compound & theory & remark & result \\
\hline
amorphous Al49Zr31Hf20 oxynitride with 28% N & r2SCAN+rVV10 & a learned potential made the glass & mass per unit volume 5.550 g/cm^3; Young's modulus E 155 GPa; mean coordination of the cations 5.21; bond length (mean) 2.015 Å; formation energy relative to the pure elements -2.85 eV/atom \\
non-crystalline Fe68Cr9B23 & r2SCAN & a learned potential made the glass & mass per unit volume 7.185 g/cm^3; average coordination number Z 12.1; bond length (mean) 2.463 Å; formation energy relative to the pure elements 0.0513 eV/atom \\
non-crystalline Co55Fe11W6B28 & r2SCAN & a learned potential made the glass & mass per unit volume 9.052 g/cm^3; average coordination number Z 12.0; bond length (mean) 2.390 Å; formation energy relative to the pure elements 0.00750 eV/atom \\
amorphous Sn47In40Ga13 oxide & r2SCAN+rVV10 & a learned potential made the glass & mass per unit volume 6.591 g/cm^3; Young's modulus E 118 GPa; mean coordination of the cations 5.72; bond length (mean) 2.091 Å; formation energy relative to the pure elements -1.80 eV/atom \\
non-crystalline Co71Ta5B24 & r2SCAN & a learned potential made the glass & mass per unit volume 9.040 g/cm^3; average coordination number Z 12.1; bond length (mean) 2.407 Å; formation energy relative to the pure elements -0.0154 eV/atom \\
non-crystalline Fe79W5P16 & r2SCAN & a learned potential made the glass & mass per unit volume 8.014 g/cm^3; average coordination number Z 12.4; bond length (mean) 2.581 Å; formation energy relative to the pure elements -0.0247 eV/atom \\
53.2HfO2·40.4ZrO2·6.4Ta2O5 glass & r2SCAN+rVV10 & a learned potential made the glass & mass per unit volume 7.861 g/cm^3; Young's modulus E 149 GPa; mean coordination of the cations 6.49; bond length (mean) 2.104 Å; formation energy relative to the pure elements -3.61 eV/atom \\
80ZnO·20GeO2 glass & r2SCAN+rVV10 & a learned potential made the glass & mass per unit volume 5.213 g/cm^3; Young's modulus E 82.2 GPa; mean coordination of the cations 4.14; bond length (mean) 1.937 Å; formation energy relative to the pure elements -1.61 eV/atom \\